First-principles data

Formula	Space group	Theory	Result
tetragonal Ni₄Cu₄Ga	No. 139	r2SCAN	shortest Ni–Ni distance 2.43 Å; minimum Ni–Cu interatomic distance 2.47 Å; minimum Ni–Ga interatomic distance 2.51 Å
orthorhombic Lu₂TiO₅	No. 63	r2SCAN	minimum Ti–O interatomic distance 1.86 Å; minimum Lu–O interatomic distance 2.13 Å
Ba2TbSbO6	Fm-3m	r2SCAN	minimum Sb–O interatomic distance 1.99 Å; minimum Tb–O interatomic distance 2.24 Å; minimum Ba–O interatomic distance 2.99 Å
BaMn2Ti2O7	Imm2	r²SCAN+U	minimum Ti–O interatomic distance 1.79 Å; minimum Mn–O interatomic distance 2.07 Å; minimum Ba–O interatomic distance 2.69 Å
tetragonal Sr₂Rh₃PdGe₄	No. 115	r2SCAN	minimum Rh–Ge interatomic distance 2.51 Å; minimum Pd–Ge interatomic distance 2.52 Å; minimum Sr–Ge interatomic distance 3.30 Å
Li3CeBr6	C2	r²SCAN+U	minimum Li–Br interatomic distance 2.70 Å; minimum Ce–Br interatomic distance 2.91 Å
Rb3TcH8	I-42m	r2SCAN	minimum Tc–H interatomic distance 1.68 Å; minimum Rb–H interatomic distance 2.77 Å
monoclinic C₈H₄O₄Zn	No. 14	r²SCAN+rVV10	minimum H–C interatomic distance 1.08 Å; minimum C–O interatomic distance 1.25 Å; shortest C–C distance 1.38 Å; minimum Zn–O interatomic distance 1.93 Å
monoclinic RaCmF₅	No. 15	r2SCAN	d_NN(Cm–F) 2.34 Å; minimum Ra–F interatomic distance 2.77 Å
monoclinic KTl₂YF₆	No. 14	r2SCAN	minimum Y–F interatomic distance 2.18 Å; minimum K–F interatomic distance 2.61 Å; minimum Tl–F interatomic distance 2.72 Å
tetragonal TiV₅W₂	No. 139	r2SCAN	minimum Ti–V interatomic distance 2.65 Å; shortest V–V distance 2.65 Å; minimum V–W interatomic distance 2.65 Å
rhombohedral Sc₄Co₂RhGa	No. 166	r2SCAN	minimum Sc–Rh interatomic distance 2.72 Å; minimum Sc–Co interatomic distance 2.76 Å; minimum Sc–Ga interatomic distance 2.82 Å
rhombohedral Cs₃Ac₃PuO₈	No. 166	r²SCAN+U	minimum Pu–O interatomic distance 2.28 Å; minimum Ac–O interatomic distance 2.51 Å; minimum Cs–O interatomic distance 3.17 Å
monoclinic C₈H₁₂MgN₂O₈	No. 14	r²SCAN+rVV10	minimum H–O interatomic distance 0.98 Å; minimum H–C interatomic distance 1.08 Å; minimum C–O interatomic distance 1.25 Å; minimum N–C interatomic distance 1.33 Å; minimum Mg–O interatomic distance 2.05 Å
monoclinic Cr₂FeIr₈	No. 12	r2SCAN	minimum Cr–Ir interatomic distance 2.62 Å; shortest Ir–Ir distance 2.67 Å; minimum Fe–Ir interatomic distance 2.69 Å
V2Ir3Pt	Cmmm	r2SCAN	minimum V–Ir interatomic distance 2.68 Å; minimum Ir–Pt interatomic distance 2.69 Å
tetragonal Pd₁₂Ag₃Au	No. 123	r2SCAN	minimum Pd–Ag interatomic distance 2.79 Å; shortest Pd–Pd distance 2.79 Å; minimum Pd–Au interatomic distance 2.80 Å
WRu2Pt	P4/mmm	r2SCAN	minimum Ru–Pt interatomic distance 2.71 Å; minimum W–Ru interatomic distance 2.71 Å
triclinic BaFeBP₂O₉	No. 2	r²SCAN+U	minimum B–O interatomic distance 1.37 Å; minimum P–O interatomic distance 1.52 Å; minimum Fe–O interatomic distance 1.81 Å; minimum Ba–O interatomic distance 2.77 Å
Hf2CBi2	R-3m	r²SCAN+rVV10	minimum Hf–C interatomic distance 2.29 Å; minimum Hf–Bi interatomic distance 3.15 Å
TiNb5Co6	Immm	r2SCAN	minimum Ti–Co interatomic distance 2.62 Å; minimum Nb–Co interatomic distance 2.64 Å
hexagonal LaCmCl₆	No. 174	r²SCAN+rVV10	d_NN(Cm–Cl) 2.89 Å; minimum La–Cl interatomic distance 2.93 Å
monoclinic Li₂MnInS₄	No. 10	r2SCAN	minimum Mn–S interatomic distance 2.46 Å; minimum In–S interatomic distance 2.60 Å; minimum Li–S interatomic distance 2.60 Å
tetragonal Sr₂Mg₄Ge₃Si	No. 115	r2SCAN	minimum Mg–Ge interatomic distance 2.61 Å; minimum Mg–Si interatomic distance 2.71 Å; minimum Sr–Mg interatomic distance 3.44 Å